## 9R-ZnS (space group No. 160)
r2SCAN meta-GGA results
ΔH_f: -0.98 eV/atom
measured: ZnS (phase not stated): formation enthalpy = -206 kJ/mol (298 K)

## Cd4O3F (space group No. 31)
r2SCAN meta-GGA results
ΔH_f: -1.29 eV/atom

## HgFePuO6 (space group P-31c)
r²SCAN+U results
ΔH_f: -1.71 eV/atom

## BaPd2Al (space group No. 166)
r2SCAN meta-GGA results
ΔH_f: -0.74 eV/atom

## NiAl5 (space group No. 123)
r2SCAN meta-GGA results
ΔH_f: -0.21 eV/atom

## CaLaPdZn (space group No. 38)
r2SCAN meta-GGA results
ΔH_f: -0.55 eV/atom

## Ca2PdZn (space group No. 11)
r2SCAN meta-GGA results
ΔH_f: -0.52 eV/atom

## Ta5VW4 (space group No. 123)
r2SCAN meta-GGA results
ΔH_f: -0.08 eV/atom

## TaIrAu (space group No. 44)
r2SCAN meta-GGA results
ΔH_f: -0.37 eV/atom

## Sc2Pd3 (space group No. 63)
r2SCAN meta-GGA results
ΔH_f: -0.89 eV/atom

## CaIn2Sn6 (space group C2/m)
r2SCAN meta-GGA results
ΔH_f: -0.06 eV/atom

## HfCoP (space group No. 11)
r2SCAN meta-GGA results
ΔH_f: -1.06 eV/atom